a single Al adatom at a B step (with a triangular microfacet) of Ir(111) by r²SCAN+rVV10 (remark: this method missed its lab check on barriers; the program warned about an electronic state) -> hopping barrier on the upper terrace 0.293 eV, hopping barrier along the step's foot 0.288 eV, barrier for descending the step by a hop, from its upper edge 0.299 eV, Ehrlich-Schwoebel barrier by a hop (descent saddle less terrace saddle) 0.047 eV, barrier for descending the step by exchange, from its upper edge 0.674 eV, Ehrlich-Schwoebel barrier by exchange (descent saddle less terrace saddle) 0.423 eV
isolated Ti adatom on Au(111) at an A step (square microfacet) by r²SCAN+rVV10 (remark: this method missed its lab check on barriers; the adatom is metastable, as it's lower once it enters or rearranges the surface; it may sink or react before it hops) -> hopping barrier on the upper terrace 0.084 eV, hopping barrier along the step's foot 0.532 eV, barrier for descending the step by a hop, from its upper edge 0.597 eV, Ehrlich-Schwoebel barrier by a hop (descent saddle less terrace saddle) 0.513 eV